First-principles data

HfTi2SSe5 [P3m1]
functional: DFT (r2SCAN)
electronic DOS in a window of about ±0.2 eV centered on the Fermi energy: 0.144 states/eV per atom

GaAsO4 [Cmmm, orthorhombic]
functional: DFT (PBEsol)
remark: doubtful
static dielectric constant κ: 16.0

ReTiMo2Te8 [Pmm2, orthorhombic]
functional: hybrid DFT (HSE06)
remark: doubtful: it includes the strain energy of another functional's geometry
formation enthalpy: -0.29 eV per atom

In2GaAlSb4 [Amm2, orthorhombic]
functional: PBEsol+D3(BJ)
remark: doubtful: it includes the strain energy of another functional's geometry
formation enthalpy: -0.01 eV per atom